According to LAK on r2SCAN geometries, an O atom (bonded to 2 In and 1 Zn; 3.75 Å from the defect) at interstitial H (charge -1; as H on metal; nearest metals Zn at 1.8 Å, Zn at 2.0 Å, Ga at 2.0 Å, Ga at 2.8 Å and Zn at 3.1 Å) in amorphous InGaZnO4 (cooled at 3 K/ps) (remark: such values missed their lab check; a learned potential made the glass; usually not the lowest form at this charge) has a quadrupole coupling C_Q of ¹⁷O of 4.86 MHz.